According to r2SCAN meta-GGA, Mn₅Ru₆Si (Immm) has a manganese 3d occupation number per atom of 5.5, a manganese 3d band centre (filled states only, Fermi level at zero) of -2.91 eV, a ruthenium 4d occupation number per atom of 7.5, a ruthenium 4d band centre (filled states only, Fermi level at zero) of -2.76 eV, a silicon 3p occupation number per atom of 2.8 and a silicon 3p band centre (filled states only, Fermi level at zero) of -4.46 eV.
At the r2SCAN meta-GGA level, Li₄O₆PbPt (C2) shows an oxygen 2p occupation number per atom of 5.0 and an occupied O 2p band center relative to the valence band maximum of -2.88 eV.
According to r2SCAN meta-GGA, LiPN2 (I-42d) has a Li-site V_zz of 0.199 ×10²¹ V/m², a Li-site field-gradient asymmetry parameter of 0.00, a Li quadrupolar coupling constant C_Q (absolute value) of 0.193 MHz, a highest-frequency Li NQR line of 0.096 MHz, a P-site V_zz of -0.33 ×10²¹ V/m² and a P-site field-gradient asymmetry parameter of 0.00.
According to r2SCAN meta-GGA, La4PdIn3 (P4/mmm) has an ε_2 at 0.5 eV excluding the intraband (Drude) term of 51, an ε_2 at 0.75 eV excluding the intraband (Drude) term of 41, an ε_2 at 1 eV excluding the intraband (Drude) term of 34, an ε_2 at 1.25 eV excluding the intraband (Drude) term of 28, an ε_2 at 1.5 eV excluding the intraband (Drude) term of 24 and an ε_2 at 2 eV excluding the intraband (Drude) term of 22.
At the r2SCAN meta-GGA level, In₃MgRhSc (Pmma) shows a Mg quadrupolar coupling constant C_Q (absolute value) of 14.9 MHz, a highest-frequency Mg NQR line of 4.47 MHz, a Rh-site V_zz of -4.05 ×10²¹ V/m² and a Rh-site field-gradient asymmetry parameter of 0.88.
According to r2SCAN meta-GGA, ordered SrGe₁.₅Si₀.₅ (Fmmm) has an ε_2 at 3 eV excluding the intraband (Drude) term of 11 and an ε_2 at 5 eV excluding the intraband (Drude) term of 7.4.
According to r2SCAN+rVV10, C₅H₄CuN₂O₄ (P2₁/c) has a shear modulus μ of 11.2 GPa, a Young's modulus E of 29.7 GPa, a ν of 0.33, a D_calc of 2.30 g/cm^3, a bulk modulus B of 26.7 GPa and a universal anisotropy index A^U of 1.5.
At the r2SCAN meta-GGA level, Nb₂PdPt₃ (Pmm2) shows a color coordinate L* of 78, a colour parameter a* of 1, a b* of 0.00 and a CIELAB chroma of 1.
According to r2SCAN+rVV10, Rb2TaOCl5 (I4mm) has a m_h* (ab plane) of 3.8 m_0 and a hole effective mass along c of 1.4 m_0.
At the r2SCAN+rVV10 level, Zr4TiTe8 (R-3m) shows a DOS at E_F of 0.45 per eV per atom.
At the r2SCAN meta-GGA level, Mn₅RuV₄ (P4/mmm) shows a color coordinate L* of 77, a colour parameter a* of 0.00, a b* of -2 and a CIELAB chroma of 2.
At the r2SCAN+rVV10 level, C6H4B2Cl6N2Se (C2/c) shows an electron effective mass m* of 19.00 m_0.
At the r2SCAN meta-GGA level, Nb₂PtTi₅ (I4/mmm) shows a total magnetic moment per atom of 0.00 Bohr magnetons per atom.
At the r2SCAN meta-GGA level, Pd₉SbSn₂ (P4/mmm) shows an ε_2 at 0.5 eV excluding the intraband (Drude) term of 32, an ε_2 at 0.75 eV excluding the intraband (Drude) term of 24, an ε_2 at 1 eV excluding the intraband (Drude) term of 36, an ε_2 at 1.25 eV excluding the intraband (Drude) term of 57, an ε_2 at 1.5 eV excluding the intraband (Drude) term of 50 and an ε_2 at 2 eV excluding the intraband (Drude) term of 33.
According to r2SCAN+rVV10, BiBr₆PbRb (P-31c) has a theoretical bandgap of 3.39 eV.
At the r2SCAN meta-GGA level, Cu₃Hf₄Ir₂ (P-3m1) shows a shortest Cu–Cu distance of 2.55 Å, a distance between the nearest hafnium and iridium atoms of 2.64 Å and a distance between the nearest hafnium and copper atoms of 2.75 Å.